Computed values

compound  space group  system  method  remark  result
ruthenium aluminide  Pm-3m  vacancy-mediated Zr diffusion, starting from Zr on Ru's site and a vacancy of Ru, whose lowest pair has Zr moved to Al's site  PBEsol on r2SCAN geometries  the same calculation in r2SCAN missed its lab check; an upper bound  Q at fixed vacancy concentration 2.20 eV
Cu substituting for Si at the (211) twin boundary in C11b WSi2  -  one solute atom per 0.85 nm²  r²SCAN  not checked against measurements  energy to transfer the solute from a substitutional site in bulk WSi2 to its most stable site on either fracture surface 0.16 eV
V2N  P-31m  B trapped at a vacancy of V, B next to 1 N  r²SCAN  -  Bader charge on B -0.27 e; B Bader volume 9.2 Å³
OH-terminated α-Al2O3(0001) with a bridging-OH coverage of 15.3 per nm²  -  reaction O-AlMe(OiPr)* + O3 → O-Al(OiPr)(CH2-OOOH)* (oxidant's insertion; following O-H* + AlMe2(OiPr) → O-AlMe(OiPr)* + CH4; the grafted Al is bonded to one O and one OH of the surface), 1.37 nm² cell  r2SCAN+rVV10  not checked against measurements; an electron probably moves on adsorption; its electronic state is in doubt; the surface has already gained unpaired spins  adsorption energy of the reactant before it reacts (negative values mean binding) -1.22 eV
reaction IrCp(CO)2* → Ir(cyclo[CCHCHCHCH])(CO)2* + H* on Ir(111) precovered with 5.0 O per nm²  -  1.61 nm² cell  r2SCAN+rVV10//rev-vdW-DF2  the same calculation in rev-vdW-DF2 missed its lab check on clean surfaces' barriers; an adsorbate's ring lies on the surface, and has nearly left its metal  energy barrier for the surface reaction from the adsorbed initial state 0.53 eV
the reaction MoCl4* → MoCl3* + Cl* on Mo(321) precovered with 10.8 O per nm²  -  1.11 nm² cell  harmonic transition-state theory on optB88-vdW//rev-vdW-DF2  the same calculation in rev-vdW-DF2 missed its lab check on clean surfaces' barriers; the layer rearranges into a higher form than its reference, and a lower one may exist; may be too fast, as any rise to the separated fragments isn't counted  log10 of the probability of reaction per impinging gas molecule at 300 °C, provided the layer does not block it 0.0
aluminum nitride  -  Pt incorporated on the Al sublattice (Pt_Al), net spin 2 μB at charge +1 and 3 μB at charge 0  HSE06  such values missed their lab check  spectral width of the emission at T = 0 K (e⁻ capture, initial q = +1) 0.47 eV; emission bandwidth at 0 K for hole capture by a center of charge 0 0.42 eV
Si4O5N2 on Si(001)  -  Si dangling bond (backed by three Si, a centre of the Pb family) with added O near the interface, 0.9 Å into the Si from interface 1  r²SCAN  one site in one model; the site was built around H, so may be tight; a lower structure may be missing; the passivant also bonds to other atoms; its rebonding leaves an atom further out short of a bond; not checked against measurements  binding energy E_b referenced to an isolated O atom, positive for a bound state, with the defect charge unchanged at 0 6.55 eV; binding energy E_b referenced to an isolated O atom, positive for a bound state, with the defect charge unchanged at -1 6.60 eV; binding energy relative to an isolated O atom with the Fermi level at the Si valence band maximum (positive = bound) 6.55 eV; O binding energy with respect to the isolated atom, Fermi energy at the centre of the Si band gap (positive if binding is favourable) 6.55 eV; E_bind (isolated O atom reference, E_F = E_CBM(Si), > 0 if bound) 6.55 eV
β-Si3N4(0001) surface with 6.0 NH2 and 6.0 NH groups per nm²  -  C atom (in C6H18N3Zr; bonded to 3 H and N; one of 2 alike) of the adsorbed product of the step N-Zr(NEtMe)3* + NH3 → N-Zr(NH2)(NEtMe)2* + HNEtMe (earlier: Zr(NEtMe)4 binds at N-H and loses NEtMe as HNEtMe), coverage 0.67 per nm²  r2SCAN+rVV10  the product may have lower forms  shortest C-H bond distance 1.09 angstrom; length of the longest carbon–hydrogen bond 1.10 angstrom; r(C-N) 1.44 angstrom; height z (z = 0 at the top heavy atom of the adsorbate-free surface) 4.4 angstrom
rhodium  Fm-3m  random substitution of rhodium by sulfur, 2.9 per 100 lattice sites  PBEsol  not fully relaxed  rms displacement u_rms of atoms from their lattice sites 0.10 angstrom; maximum principal strain of any cell against the equal-volume ideal crystal, uncertainty up to 2 percentage points 0.1 %
nickel monosilicide  Pnma  random substitution of nickel by silver, 3.1 per 100 lattice sites, or 6% of the Ni sites  PBEsol  -  density 6.17 g cm⁻³; volume dilatation referred to a perfect lattice of as many sites (uncertain by no less than 0.5 percentage points) 2.2 %
antipolar orthorhombic (Pbca) Hf0.5Zr0.5O2 with Ba on 6.25% of the cation sites and compensating vacancies on 3.12% of the O sites  -  clamped to the polar phase's (111) plane at 0% biaxial strain, in its own lowest orientation, one quasi-random Hf15Zr15Ba2O62 cell  r2SCAN+rVV10  not checked against measurements  energy difference from the polar Pca2_1 film, E − E_film(Pca2_1) -25.4 meV per formula unit